Calculated properties

Within DFT-PBEsol, a neutral I vacancy defect (VI) (next to 2 I and 1 Sr) in I4Sr (space group P-1) (periodic cell with 30 atoms) (remark: doubtful: the moment doesn't fit the electron count, so bands are partly filled on this k-mesh) is found to have a net spin magnetisation per cell of 0.754 μB and a maximum local spin moment of 0.280 μB.
Within r²SCAN+D3(BJ), Se substituting for I in ICl (space group Cmcm) (1 in 16) is found to have a net spin magnetisation per cell of 1 μB and a maximum local spin moment of 0.534 μB.
Within DFT-r2SCAN, a neutral Sn vacancy defect (VSn) in CdO8Sn2Zn3 (space group R-3m) (periodic cell with 28 atoms) is found to have a net spin magnetisation per cell of 4 μB and a maximum local spin moment of 0.771 μB.
Within DFT-r2SCAN, P incorporated on the Si sublattice (PSi) (site 8 of 10) in GeSi10Sn (space group Pmm2) (sublattice concentration 1/20) (remark: doubtful) is found to have a net spin magnetisation per cell of 0.132 μB and a maximum local spin moment of 0.017 μB.
Within DFT-r2SCAN, Sn incorporated on the Sb sublattice (SnSb) in CaHSbZn (space group R3m) (sublattice concentration 1/8) (remark: doubtful: the moment doesn't fit the electron count, so bands are partly filled on this k-mesh) is found to have a net spin magnetisation per cell of 0.555 μB and a maximum local spin moment of 0.109 μB.
Mn substituting for Cu in Co4NiCu (space group P-6) (1 in 6) was studied in DFT-PBEsol (remark: doubtful), where its net spin magnetisation per cell equals 45.61 μB.
Bi substituting for Si (site 2 of 5) in Sn2Si5 (space group C2/m) (1 in 30) was studied in DFT-r2SCAN (remark: doubtful), where its net spin magnetisation per cell equals 0.250 μB and its maximum local spin moment equals 0.029 μB.
A neutral Zr vacancy in Ra2ZrO4 (space group I4/mmm) (35-atom cell) was studied in DFT-PBEsol, where its net spin magnetisation per cell equals 4 μB and its maximum local spin moment equals 0.577 μB.
The neutral I self-interstitial (I_i) in Cs3I5Mn (space group I4/mcm) (periodic cell with 36 atoms) was studied in DFT-PBEsol, where its net spin magnetisation per cell equals 19 μB and its maximum local spin moment equals 4.301 μB.
Zn substituting for Ag (site 2 of 2) in Ag2SbAlTe4 (space group I-4) (1 in 10) was studied in DFT (LDA) (remark: doubtful), where its net spin magnetisation per cell equals 0.000 μB and its maximum local spin moment equals 0.000 μB.
Within r²SCAN+rVV10, O substituting for F (3-fold site) in Na2CrF4 (space group P21/c) (1 in 16) is found to have a net spin magnetisation per cell of 15 μB and a maximum local spin moment of 3.281 μB.
Ru incorporated on the Al sublattice (RuAl) in rhombohedral AlLaO3 (doped with 25% ruthenium) was studied in DFT-r2SCAN, where its net spin magnetisation per cell equals 1 μB and its maximum local spin moment equals 0.665 μB.
Cl incorporated on the Se sublattice (ClSe) (site 4 of 4) in FSe2 (space group P1) (doped with 4.17% chlorine) was studied in r²SCAN+D3(BJ), where its net spin magnetisation per cell equals 1 μB and its maximum local spin moment equals 0.236 μB.
Within DFT-PBEsol, Cd incorporated on the Ca sublattice (CdCa) in CaF5Mn (space group C2/c) (sublattice concentration 1/4) (remark: not the ground state) is found to have a net spin magnetisation per cell of 16 μB and a maximum local spin moment of 3.312 μB.
Within DFT-PBEsol, a neutral Zn vacancy defect (VZn) in BeSe2Zn (space group P-4m2) (periodic cell with 32 atoms) (remark: doubtful: the moment doesn't fit the electron count, so bands are partly filled on this k-mesh) is found to have a net spin magnetisation per cell of 0.951 μB and a maximum local spin moment of 0.099 μB.
Ga substituting for Sn in Cs2SnCl3Br (space group I4mm) (1 in 5) was studied in DFT-PBEsol (remark: doubtful), where its net spin magnetisation per cell equals 0.105 μB and its maximum local spin moment equals 0.032 μB.
Pb incorporated on the Si sublattice (PbSi) (next to 4 Mn and 1 Si) in FeMnSi4 (space group P4/mmm) (sublattice concentration 1/36) was studied in WC (remark: doubtful), where its net spin magnetisation per cell equals 5.549 μB.
A neutral Ti vacancy defect (VTi) (site 2 of 2) in HfO8SiTi2 (space group Imm2) (periodic cell with 48 atoms) was studied in DFT-r2SCAN, where its net spin magnetisation per cell equals 4 μB.
Within TASK, Hf substituting for La (site 1 of 3) in La3BiO3 (space group C2/m) (1 in 18) is found to have a net spin magnetisation per cell of 1.001 μB and a maximum local spin moment of 0.077 μB.
Within DFT (LDA), a neutral Hf vacancy in HfFe4Pt (space group F-43m) (24-atom cell) (remark: doubtful) is found to have a net spin magnetisation per cell of 33.85 μB.
Within DFT (LDA), a neutral H interstitial defect (H_i) in BaIrO6Sb (space group P312) (periodic cell with 27 atoms) is found to have a net spin magnetisation per cell of 5.003 μB and a maximum local spin moment of 0.998 μB.
Within DFT-PBEsol, a neutral O interstitial in La3CrAlS7 (space group P63) (24-atom cell) (remark: doubtful: the moment doesn't fit the electron count, so bands are partly filled on this k-mesh) is found to have a net spin magnetisation per cell of 7.5 μB and a maximum local spin moment of 3.130 μB.
Au incorporated on the Ga sublattice (AuGa) (2-fold site) in FeGa3 (space group P42/mnm) (doped with 8.33% gold) was studied in DFT (LDA) (remark: doubtful: the moment doesn't fit the electron count, so bands are partly filled on this k-mesh), where its net spin magnetisation per cell equals 1.827 μB and its maximum local spin moment equals 0.922 μB.
Within rVV10, Ni substituting for Sb (next to 3 Se and 3 Te) in Sb2Se2Te (space group R3m) (1 in 14) (remark: doubtful) is found to have a net spin magnetisation per cell of 1.006 μB.
Neutral antisite vanadium on the Ag sublattice in AgO6V2 (space group P-1) (periodic cell with 36 atoms) was studied in DFT (LDA), where its net spin magnetisation per cell equals 0.000 μB and its maximum local spin moment equals 0.000 μB.
Within AM05, Sn incorporated on the Ag sublattice (SnAg) in orthorhombic AgCNS (space group Pnnm) (sublattice concentration 1/8) is found to have a net spin magnetisation per cell of 1 μB and a maximum local spin moment of 0.400 μB.
K incorporated on the Sr sublattice (KSr) (site 2 of 2) in Hf3O12Sr4Zr (space group P-1) (sublattice concentration 1/8) was studied in DFT-r2SCAN, where its net spin magnetisation per cell equals 1 μB and its maximum local spin moment equals 0.079 μB.
F incorporated on the O sublattice (FO) (site 3 of 3) in Mg3O14P2Pb3Te (space group P321) (sublattice concentration 1/28) was studied in TASK, where its net spin magnetisation per cell equals 0.998 μB and its maximum local spin moment equals 0.241 μB.
Sn incorporated on the W sublattice (SnW) in O3W (space group P-421m) (sublattice concentration 1/8) was studied in EV93 (remark: doubtful: the moment doesn't fit the electron count, so bands are partly filled on this k-mesh), where its net spin magnetisation per cell equals 0.878 μB and its maximum local spin moment equals 0.087 μB.
Pb incorporated on the Al sublattice (PbAl) (site 6 of 6) in Al6As2P3Sb (space group Pm) (sublattice concentration 1/12) was studied in PBEsol+D3(BJ) (remark: doubtful), where its net spin magnetisation per cell equals 0.333 μB and its maximum local spin moment equals 0.066 μB.
Within LMBJ, Rh incorporated on the Mo sublattice (RhMo) in 3R-MoS2 (doped with 14.3% rhodium) is found to have a net spin magnetisation per cell of 1.073 μB and a maximum local spin moment of 0.258 μB.
A neutral Fe vacancy defect (VFe) in Ba3Fe2O9Ti (space group P-3m1) (periodic cell with 30 atoms) was studied in PBE0, where its net spin magnetisation per cell equals 10 μB and its maximum local spin moment equals 2.620 μB.